Simulation summary

compound & symmetry & system & theory & remark & result \\
\hline
amorphous indium gallium zinc oxide with an atomic ratio of In:Ga:Zn = 1:1:2 & - & O atom (bonded to 1 In, 1 Ga and 2 Zn; 3.81 Å from the defect) at an O vacancy (charge +2; the missing O was bonded to 1 In and 3 Zn; nearest metals In at 2.1 Å, Zn at 2.3 Å, Zn at 2.5 Å, Zn at 2.8 Å and Ga at 3.4 Å) & r2SCAN & such values missed their lab check; a learned potential made the glass & ¹⁷O quadrupolar coupling constant C_Q -2.32 MHz; quadrupolar asymmetry 0.78 \\
amorphous SrTiO3 & - & reaction Sr-O + H2O → Sr-OH + H-O of one molecule with one Sr-O bond, at the bond with the lowest transition state found & PBE0-D3(BJ) on r2SCAN+rVV10 geometries & barely checked against measurements; a learned potential made the glass; probably about 0.2 eV too low, to judge by coupled cluster on molecules; the search is unsure in glasses with a metal; the attacked bond doesn't fully break & activation energy relative to the molecule's lowest-energy state next to the bond 0.03 eV \\
amorphous TiO2 with 4.1 OH per nm² & - & reaction O-H* + MoO2Cl2 → O-MoO2Cl* + HCl at a full inhibitor layer of 3-hexyne (bound by hexyne + H* → C6H11*; 2.7 per nm²), 1.46 nm² cell, gas at 10 Pa & transition-state theory on optB88-vdW//r2SCAN+rVV10 & not checked against measurements; one patch of a glass that a learned potential made; the separated products may be too high; with estimated vibrations & Arrhenius desorption energy E_des of the gaseous product, T = 400 °C 0.43 eV; log10 k in s⁻¹ for the product desorption step at 400 °C 11.8 \\
monoclinic HfO2(010) between TiN(001) electrodes with 3.7 more O per nm² & - & N atom (bonded to 1 N at 1.32 Å and 3 Ti at 1.93 to 2.00 Å; 2.5 Å from the defect's centre; 0.3 Å into the electrode from the electrode's outer plane) at interstitial O (2.3 Å into the electrode from the electrode's outer plane) in a stack & r2SCAN ΔSCF & atoms' shifts narrowly missed their lab check; one small model of the interface; includes a wider rearrangement of the stack; atoms move off their sites & XPS binding energy of N 1s with respect to the Fermi level, calibrated to a single experimental line 397.67 eV; EB(N 1s) − mean EB(N 1s, defect-free electrode interior) 0.51 eV \\
gas-phase dissociation nHexNH2 → CH3CH2CH2CH2CH2CH2 + NH2 & - & parent molecule: hexylamine & r2SCAN-D4//ωB97X-D3(BJ) & not checked against measurements & bond dissociation energy at 0 K 3.26 eV \\
amorphous WO3, OH coverage 4.1 nm⁻² (native WOx model) & - & reaction Hf(NMe2)4 → HfC8H24N4(H2)* (in which the surface's O-H bond parts, with what it took from the surface in brackets; Hf(NMe2)4 = tetrakis(dimethylamido)hafnium), in-plane cell area 1.46 nm², pressure of the gas 10 Pa & transition-state theory on rev-vdW-DF2//r2SCAN+rVV10 & this method missed its lab check on sticking probabilities; no saddle was found; one patch of a glass that a learned potential made & log10 of the forward rate per site in s⁻¹ at 250 °C, ignoring the reverse reaction 4.1 \\
O-vacancy defect in low-density a-InGaZnO4 (5.24 g cm⁻³) & - & realization no. 3 of the 168-atom cell, electron chemical potential at the CBM, atomic reference ½O2 & HISS & a learned potential made the glass; not checked against measurements; corrected for the glass's own relaxation & ΔEf of the most stable configuration among the sites, q = +2 2.73 eV \\
HfCp(NMe2)3 adsorbed on amorphous SiO2 with 4.1 Si-CH3 per nm² & - & adsorbed as the whole molecule, 0.69 per square nanometre & RPBE-D3//r2SCAN+rVV10 & not checked against measurements; one small patch, and a learned potential made the glass & E_ads (negative for stable adsorption) -0.83 eV \\
iridium (Ir) & Fm-3m & free-standing (111) slab, 1.11 nm thick,, 5 atomic planes, ordered array of 7.8 H adatoms per nm² on the upper surface, at 300 K, current flow in the [10-1] direction & r2SCAN & not checked against measurements & ballistic conductance normalised to width 20.9 G₀/nm; ballistic conductance per unit area 1.45 ×10¹⁵ S/m²; ballistic conductance per unit area normalised by its bulk value 0.725; (σ/τ)/(σ/τ)_bulk at equal constant τ 0.524 \\
CH3N(CH2)CH3(ads) → CH3N(CH2)CH2(ads) + H(ads) on the Mo(110) surface & - & - & optB88-vdW//rev-vdW-DF2 & the same calculation in rev-vdW-DF2 missed its lab check & transition-state energy relative to the adsorbed reactant 0.72 eV \\
hafnium(IV) oxide (HfO2) & Pca2_1 & As_i & HSE06 & a lower state may be missing; this method missed its lab check & most positive stable charge state 5 e \\
Cu_i in a-SiBCN:H (8% H) & - & net charge -1, Fermi energy at midgap, cell average over ground-state sites & r2SCAN & not checked against measurements; the glass is a bond-switching model; the guest binds to a flaw of the glass in some cells; the glass settled further in some cells & heat of solution relative to bulk Cu 0.03 eV; solution energy referenced to the isolated Cu atom -3.86 eV \\
ferroelectric Pca2_1 Hf0.5Zr0.5O2(111) film sandwiched between Ru(0001) electrodes under short-circuit conditions & - & 6 cation planes thick, ordered alloy, hcp Ru strained to fit the film, abrupt single-domain model, polarization counted from cubic fluorite, with 1/2 O removed and 1/2 N added for each outermost cation at its top interface, polarized toward the top interface & TASK on r2SCAN+rVV10 geometries & not checked against measurements & top-interface CBO shift from the stoichiometric-interface value -0.46 eV \\
bare c(4×4)β-reconstructed InAs(001) surface & - & reaction 2 As (top layer) → As2(g) + a dimer vacancy (desorption of a group V dimer) at the two atoms of one dimer (bare As and bare As), middle dimer in its block, cell area 1.48 nm² & RPBE//r2SCAN+rVV10 & not checked against measurements; for the first to leave a perfect terrace; no saddle was found & activation energy barrier (Ea) 2.88 eV \\
the reaction H2* + Cl* → HCl* + H* on Rh(111) & - & - & harmonic transition-state theory on RPBE//rev-vdW-DF2 & only an estimate, as no saddle converged & log₁₀(k1/s⁻¹), forward step, per site with θ = 1 for each adsorbed reactant, T = 200 °C 1.7; log₁₀(k1/s⁻¹), forward step, per site with θ = 1 for each adsorbed reactant, T = 300 °C 3.7; log₁₀(k1/s⁻¹), forward step, per site with θ = 1 for each adsorbed reactant, T = 400 °C 5.0; lg(k_rev/s⁻¹) at 300 °C, site-normalised, unit coverages 9.3 \\
SiH2Cl(ads) → SiHCl(ads) + H(ads) on the W(110) surface & - & - & harmonic transition-state theory on r2SCAN+rVV10//rev-vdW-DF2 & the same calculation in rev-vdW-DF2 missed its lab check on barriers & lg(k_rev/s⁻¹) at 300 °C, site-normalised, unit coverages 8.2 \\
monoclinic HfO2(010) between W(110) electrodes & - & model's 5 O atoms bonded to two Hf and two W in the monoclinic HfO2(010) in a stack & PBEsol on r2SCAN geometries & atoms' shifts narrowly missed their lab check; one small model of the interface; the shift's zero is unsure by a few tenths of an eV & mean O 1s core-electron binding energy (CEBE) shift in the initial-state picture, relative to the mean CEBE 3–5.5 Å from the metal in monoclinic HfO2(010) 0.59 eV; lowest initial-state O 1s XPS chemical shift, referenced to the average peak position in monoclinic HfO2(010) between 3 and 5.5 Å from the metal 0.40 eV; initial-state shift of the oxygen 1s binding energy (highest value, relative to the mean in monoclinic HfO2(010) at 3–5.5 Å from the metal) 0.91 eV \\
amorphous indium gallium zinc oxide with an atomic ratio of In:Ga:Zn = 2:1:1 & - & Zn atom (neighbours O at 1.98, 2.00, 2.11, 2.14 and 2.24 Å; nearest metal Ga at 2.85 Å; 2.56 Å from the defect) at interstitial H (charge +1; as a hydroxyl; nearest metals Ga at 2.4 Å, In at 2.5 Å, Zn at 2.6 Å, In at 2.6 Å and Zn at 3.0 Å) & HSE06 on r2SCAN geometries & such values missed their lab check; a learned potential made the glass & ⁶⁷Zn NMR quadrupolar coupling parameter C_Q -9.1 MHz; quadrupolar asymmetry 0.63 \\
gallium monoarsenide (GaAs) & F-43m & P_Ga at the As core of the 90° Shockley partial dislocation, Burgers vector 1/6⟨112⟩, line along ⟨110⟩, glide plane (111), core structure: glide set, with the double-period reconstruction, one defect per 16.0 Å of line & r2SCAN & this method missed its lab check in Si; the core shifts or is rebuilt, so it depends on the defects' spacing; includes the potential of a charged line, which depends on the cell & defect–dislocation binding energy at EF = EV + 0.2 eV, positive for attraction 0.58 eV; defect–dislocation binding energy at EF = EV + 0.82 eV, positive for attraction 2.13 eV \\
e + CoOCl → O + CoCl+ + 2e (dissociative ionization, gas phase) & - & - & CCSD(T)//ωB97X-D3(BJ) & not checked against measurements; a large triples correction & reaction threshold energy from thermochemistry at 0 K 13.12 eV \\
gas-phase protolysis CoCp(CO)2 + HCl → CoCl(CO)2 + CpH & - & - & ωB97M-V//ωB97X-D3(BJ) & this method missed its lab check on activation energies & ΔH‡(298 K) relative to separated reactants on the triplet surface 51.3 kJ/mol \\
wurtzite beryllium monoxide & P6_3mc & H_O, q = -1, H relaxed off-site to a vacancy–interstitial-like geometry, no electron–phonon scattering, defect density 1e20 cm⁻³ & PBEsol (partly with r2SCAN force constants) + T-matrix and Boltzmann transport & the same calculation in r2SCAN missed its lab check on dopants that give free carriers & mode-averaged phonon scattering rate at 3 THz due solely to defect-induced mass disorder 0.13 ns⁻¹; mode-averaged phonon scattering rate at 4 THz due solely to defect-induced mass disorder 0.39 ns⁻¹; mode-averaged phonon scattering rate at 6 THz due solely to defect-induced mass disorder 1.7 ns⁻¹; mode-averaged phonon scattering rate at 8 THz due solely to defect-induced mass disorder 4.7 ns⁻¹; mode-averaged phonon scattering rate at 12 THz due solely to defect-induced mass disorder 30 ns⁻¹; mode-averaged phonon scattering rate at 16 THz due solely to defect-induced mass disorder 51 ns⁻¹ \\
gas-phase protolysis Pt(MeCp)(CH3)3 + HI → Pt(MeCp)(CH3)2I + CH4 & - & - & ωB97X-D3(BJ) & - & S(TS) − ΣS(isolated starting reactants) at 298 K and 1 bar for step 2 of 2 on the singlet path -158.8 J/(mol K); ZPE correction to the TS enthalpy relative to the isolated reactants (singlet surface, step 2 of 2) 15.9 kJ/mol \\
polar orthorhombic (Pca21) Hf0.5Zr0.5O2 with Y on 12.5% of the cation sites and W on 6.25% of the cation sites & - & unstressed, one Hf13Zr13Y4W2O64 special quasi-random structure, single-domain, long axis labelled 1, positive 3 along the polarization relative to the fluorite parent phase & PBEsol & not checked against measurements & piezoelectric stress constant e33 -1.65 C/m2; piezoelectric stress constant e31 -1.96 C/m2; piezoelectric stress constant e32 -1.66 C/m2; piezoelectric stress constant e15 -0.29 C/m2; piezoelectric stress constant e24 0.67 C/m2 \\
Mg2Cu3Si & P63/mmc & - & r2SCAN + SOC & not checked against measurements & SF, summed over both spins 20.8 Å⁻²; average carrier speed at the Fermi level 8.80 ×10⁵ m/s; Fermi-level DOS per atom 0.211 states/(eV atom) \\
amorphous In-Ga-Zn oxide (In:Ga:Zn = 1:3:2) & - & O atom (neighbours Ga at 1.89 Å (which has 4 O), Zn at 1.97 Å (4 O), Ga at 2.01 Å (5 O), In at 2.23 Å (5 O); 3.13 Å from the defect) at an O vacancy (charge +2; the missing O was bonded to 2 In and 1 Zn; nearest metals In at 2.2 Å, In at 2.5 Å, Zn at 2.7 Å, Ga at 3.4 Å and Ga at 3.5 Å) & r2SCAN & such values missed their lab check; a learned potential made the glass; includes a lasting rearrangement of the glass & ¹⁷O quadrupolar coupling constant C_Q -1.90 MHz; quadrupolar asymmetry 0.61 \\
(111) face of platinum with one titanium atom incorporated substitutionally in its first atomic layer & - & - & BEEF-vdW on rescaled rev-vdW-DF2 geometries & the same calculation in rev-vdW-DF2 missed its lab check on pure metals & substitution energy of Ti for Pt relative to bulk Ti and bulk Pt -2.93 eV; E_seg (vs. equivalent site 4.6 Å deep, negative when this site is preferred) 0.89 eV \\
the hcp Ru(0001) / 11 atomic planes of Ta-terminated WC-type TaN(0001) / hcp Ru(0001) junction & - & listed from the bottom up, matched at 16:13:16 surface cells, strained by up to 1.4%, each crystal's close-packed rows turned from the last one's by 14° then 14° & RPBE & the same calculation in r2SCAN missed its lab check; an idealized interface & work of adhesion between the TaN and the upper Ru 4.82 J m⁻² \\
B20 ruthenium monosilicide & - & Cu_i & r2SCAN with HSE06 band edges & an unsure finite-size correction; a lower state may be missing; this method missed its lab check on levels & zero-phonon line for hole capture in charge state 0 0.49 eV; lattice relaxation energy for hole capture by the 0 charge state 0.05 eV; full width at half maximum of the emission band at 300 K for hole capture at charge 0 0.12 eV \\
dissociative (e,2e) reaction of gas-phase IrOCl2 leading to neutral IrOCl and the Cl⁺ ion & - & - & ωB97M-V//ωB97X-D3(BJ) & not checked against measurements & reaction threshold energy from thermochemistry at 0 K 15.97 eV \\
In2O3 (amorphous) & - & In atom (bonded to 6 O; 3.96 Å from the defect) at an O vacancy (charge +2; the missing O was bonded to 4 In; nearest metals In at 2.2 Å, In at 2.5 Å, In at 2.9 Å, In at 3.0 Å and In at 3.6 Å) & r2SCAN & not checked against measurements; a learned potential made the glass; without the cell's charged background, about 0.2 eV higher per unit of positive charge; with the core hole its sign may differ & In 1s BE shift (initial state only) vs. mean In BE of the defect-free film -0.03 eV; In 1s binding energy shift in the initial-state approximation, relative to the same atom without the defect -0.05 eV \\
amorphous indium gallium zinc oxide with an atomic ratio of In:Ga:Zn = 2:3:1 & - & O atom (bonded to 2 Ga; to 2 Ga and 1 Zn without the defect; 2.51 Å from the defect) at an O vacancy holding two H (charge 0; as two H on metals; the missing O was bonded to 1 In and 2 Ga; nearest metals Ga at 1.8 Å, In at 2.1 Å, Ga at 2.5 Å, Zn at 3.3 Å and Ga at 3.4 Å) & r2SCAN & not checked against measurements; a learned potential made the glass; with the core hole its sign may differ & O 1s BE shift (initial state only) vs. mean O BE of the defect-free film -0.57 eV; O 1s binding energy shift in the initial-state approximation, relative to the same atom without the defect -0.01 eV \\